Compound; Symmetry; System; Functional; Remark; Result
Ca2Mn2Rh2AsP3; C2; -; DFT (PBEsol); doubtful: it relaxed to a cell whose proportions differ from the given one's by over 8%; average volume per atom 15.5 Å³ per atom
NaAgSe; Cmme; -; TASK; -; hole conductivity effective mass (directional harmonic mean) 1.188 mₑ
CdI2-type VI2; -; under uniaxial strain of +3% in the [1-100] direction; HSE06+D3; -; lowest Γ-point phonon frequency excluding acoustic modes (imaginary reported as negative) 85.48 cm-1
Sr2Zn3Al4Si; P-4m2; -; MACE-MPA-0 (machine-learned potential); -; average volume per atom 20.8 Å³ per atom